formula & symmetry & case & method & remark & magnetic moment per atom [μ_B/atom] & experimental value \\
\hline
WVS3Se & P3m1, trigonal & +1.5% equibiaxial strain in (0001) & r2SCAN-L & - & 0.15 & - \\
AgCuNi2O4 & P-6m2, hexagonal & - & AM05+SOC & - & 0.19 & - \\
LaCoSi2 & Cmcm, orthorhombic & - & DFT-PBEsol & - & 0.10 & - \\
CaLaCeZn & I4/mmm, tetragonal & - & DFT-r2SCAN & - & 0.48 & - \\
L12 Ni3Co & Pm-3m, cubic & +1.6% equibiaxial strain in (001) & DFT-HSE06 & doubtful: the cells may be in different spin or electronic states, so their differences needn't come from the stated change & 1.20 & unstrained Co0.25Ni0.75 (alloy, fcc, Fm-3m): saturation moment per atom 0.876 μB (298 K) \\
Heusler MnIr2Al & - & - & HISS & - & 1.10 & - \\
KPrS2 & R-3m, rhombohedral & - & r2SCAN+SOC & - & 0.50 & - \\
Ag2MnSnS4 & I-42m, tetragonal & - & DFT-PBEsol & - & 0.00 & - \\
Lu5Co4Cu & P4/mmm, tetragonal & - & DFT-r2SCAN & - & 0.22 & - \\
SrVNiAs2 & I-4m2, tetragonal & - & DFT-PBEsol & - & 0.20 & - \\
MnW3B8 & Fmmm, orthorhombic & - & DFT-r2SCAN & not the ground state & 0.35 & - \\
Fe5Sn & Cmmm & - & DFT-PBEsol & - & 1.84 & - \\